{"compound": "K3CoFe3O8", "space_group": "No. 1", "method": "HSE06", "magnetization M [μB/atom]": 0.0}
{"compound": "Mg2CoO4", "space_group": "No. 227", "method": "r2SCAN", "magnetization M [μB/atom]": 0.0}
{"compound": "C3Sb4", "space_group": "C2/m", "method": "r2SCAN+rVV10", "magnetization M [μB/atom]": 0.0}
{"compound": "Y2PtP2S", "space_group": "No. 11", "method": "r2SCAN+rVV10", "magnetization M [μB/atom]": 0.0}
{"compound": "Mn4CuZnGa2", "space_group": "No. 166", "method": "r2SCAN", "remark": "the magnetic order is undecided", "magnetization M [μB/atom]": 0.0}
{"compound": "Ag2TaXeF11", "space_group": "No. 8", "method": "r2SCAN+rVV10", "magnetization M [μB/atom]": 0.0}
{"compound": "ZnTiN2", "space_group": "No. 115", "method": "r2SCAN", "magnetization M [μB/atom]": 0.0}
{"compound": "BeAlO(PO4)", "space_group": "No. 62", "method": "r2SCAN", "magnetization M [μB/atom]": 0.0}